DFT results

According to vdW-DF2, NMe3 adsorbed on bare TiN(100) (coverage 0.86 per nm², intact) has a shortest N(adsorbate)-Ti(surface) bond length of 2.58 Å.

According to rev-vdW-DF2, SiHN(CH3)2 on (131)-oriented C54 TiSi2 with a mixed Si/Ti terminating layer (crystal axes chosen so that a < b < c) has a shortest adsorbate-to-substrate N–Ti bond distance of 2.31 Å, a d_min(Si_ads-Si_surf) of 2.35 Å, a shortest adsorbate-to-substrate Si–Ti bond distance of 2.66 Å, a shortest adsorbate-to-substrate H–Ti bond distance of 2.04 Å, a carbon–nitrogen bond length in the adsorbate of 1.48 Å and a nitrogen–silicon bond length in the adsorbate of 1.84 Å.